Simulation summary

gaseous Ta(SiMe3)Cl4, name: tetrachloro(trimethylsilyl)tantalum by ωB97M-V without VV10//ωB97X-D3(BJ) → dipole moment μ 1.67 D
individual Ir adatom on the (110) face of iridium by r²SCAN+rVV10 (remark: this method missed its lab check on metal adatoms; the program warned about an electronic state; the slab's magnetism may be an artefact) → adatom adsorption energy, E_ads = E(slab+atom) − E(slab) − E(atom) -6.842 eV
gaseous Ta(NtBu)H3, name: (tert-butylimido)trihydridotantalum by ωB97M-V without VV10//ωB97X-D3(BJ) → dipole moment μ 0.31 D
a-InGaZnO4 slab with 6.9 surface OH per nm², full inhibitor layer of aniline (bound by aniline + OH* → C6H6N* + H2O), supercell area 1.16 nm², surface density 4.3 molecules per nm² by HSE06-D3(BJ)//r²SCAN+rVV10 (remark: r2SCAN+rVV10 missed its lab check on layers' densities and losses; one patch of a glass that a learned potential made; sensitive to the site; the slab has a lower form) → mean reaction energy, ΔE_rxn, per molecule -0.19 eV, energy change on re-adsorption of the most loosely bound inhibitor molecule 0.03 eV
monoclinic HfO2, molybdenum substitutional on hafnium, charge -1, spin 3/2, about C1 symmetry, nucleus: O with 2 Hf at 2.00 to 2.11 Å and 1 Mo at 2.02 Å, 2.02 Å from the atom with the most spin by HSE06 → ¹⁷O principal hyperfine coupling constant (smallest in magnitude) -0.13 MHz, ¹⁷O principal hyperfine coupling constant (middle by magnitude) -1.08 MHz, ¹⁷O HFC principal value Aii (greatest in magnitude) 5.00 MHz, core-polarisation term of the isotropic ¹⁷O HFCC 1.47 MHz
MoO2I(ads) on Mo(110) by detailed balance with unit sticking on RPBE//rev-vdW-DF2 (remark: the same calculation in rev-vdW-DF2 missed its lab check on binding energies; a bond is so stretched that an adsorbate may be little more than its pieces; some starts fell apart, so it may be short-lived) → desorption rate constant at 200 °C, log10(k/s⁻¹) -26.7, desorption rate constant at 300 °C, log10(k/s⁻¹) -18.8, desorption rate constant at 400 °C, log10(k/s⁻¹) -13.2
[CoCl5(OH)]³⁻ in aqueous solution, singlet octahedral complex by ωB97M-V/SMD//B3LYP-D4 with no outer waters (remark: a closed shell was kept, though an open one is lower) → HOMO energy -8.431 eV, lowest unoccupied MO energy (orbital may be spatially diffuse) 0.045 eV, ΔE_solv (continuum model) -1573.4 kJ mol⁻¹, dipole moment (origin at the center of mass) 1.81 D
gas-phase dissociative ionization e⁻ + AlMe2(SH) → AlMe2⁺ + SH + 2 e⁻ by PBE0-D3(BJ)//ωB97X-D3(BJ) (remark: not checked against measurements) → thermochemical threshold Eth(0 K) 10.29 eV
individual Ti atom on an uncovered TiC(100) substrate by transition-state theory on rev-vdW-DF2 with r²SCAN+rVV10's prefactor (remark: the same calculation in r2SCAN+rVV10 missed its lab check on barriers) → k_hop per path along the easiest direction (T = 25 °C) 180000 s⁻¹, k_hop per path along the easiest direction (T = 100 °C) 6.1e+06 s⁻¹, k_hop per path along the easiest direction (T = 250 °C) 3.5e+08 s⁻¹, k_hop per path along the easiest direction (T = 400 °C) 3.2e+09 s⁻¹
substitutional Br at the Si site 1.4 Å below the Si-terminated (011) surface of MnP-type RhSi, axis convention b < a < c by RPBE on rescaled rev-vdW-DF2 geometries (remark: the same calculation in rev-vdW-DF2 missed its lab check on pure metals; metastable, as the impurity lies over 1 eV lower away from the site; reference state: a whole plane shifted sideways, so it may depend on the slab's size) → segregation energy ΔE_seg referenced to a like site 4.2 Å beneath the surface (negative values favour this site) -0.20 eV
second transition state in the aqueous cleavage of the Si-O bond of Si(OH)2-O in the ring Si(OH)2O(SiH2O)4 (a cluster model of SiO2) by HF2⁻, 3 further explicit waters, etchant at 1 mol/L, associative path; at this point: 2 H transfers by B3LYP-D4/C-PCM → interatomic distance r(Si-O) for the bond to the departing group 1.933 Å, imaginary frequency (absolute value) 378 cm^-1
gas-phase dissociative ionization e⁻ + NEtMe → CH3CH2NCH2 + H⁺ + 2 e⁻, parent molecule: ethylmethylaminyl radical by r²SCAN-D4//ωB97X-D3(BJ) (remark: not checked against measurements) → thermochemical threshold Eth(0 K) 15.27 eV
Cu2 Sc1 (#139) by r²SCAN + spin-orbit coupling (remark: not checked against measurements) → total Fermi surface area, summed over both spins 21.9 Å⁻², Fermi velocity averaged over the Fermi surface 6.30 ×10⁵ m/s, g(EF), electronic density of states per atom at the Fermi level 0.367 states/(eV atom)
Si-I, boron at a substitutional site complexed with gold at a substitutional site, charge +1, C3v symmetry, atom: the defect's B, with 3 Si and 1 Au as neighbours by r²SCAN → on-site force constant along the stiffest axis (all other atoms fixed) 11.6 eV/Å², middle eigenvalue of the on-site force-constant matrix with all other atoms held fixed 11.6 eV/Å², on-site IFC (softest axis, other atoms fixed) 7.68 eV/Å²
atomistic model 3 of SiO2 on the (001) surface of silicon, Si atom (bonded to 4 Si at 2.39 to 2.55 Å; 0.8 Å from the defect's centre; 4.2 Å into the Si from the interface) at a Si vacancy (charge -1; spin moment 1 μB; 4.8 Å into the Si from the interface) in a stack by HSE06 ΔSCF (remark: atoms' shifts narrowly missed their lab check; one small model of the interface; the mean of any spin-split line; atoms move off their sites; the frozen core made Si's shifts 12% too large in test molecules) → change in the same atom's Si 2p binding energy on introducing the defect 0.29 eV
diffusion of the Al self-interstitial along the coincidence interface of Al3Sc(111) with two sheets of graphene, matched at 3:16 surface cells, rotated by 30°, graphene strained by 1.8% and 1.8% by rev-vdW-DF2 (remark: the same calculation in r2SCAN missed its lab check; an idealized interface) → migration energy barrier in the [10-1] direction 0.35 eV, migration energy barrier in the [-12-1] direction 0.35 eV, minimum migration barrier over directions, relative to the bulk value 0.30 eV, migration barrier in the easiest direction minus the bulk's, plus the segregation energy -2.26 eV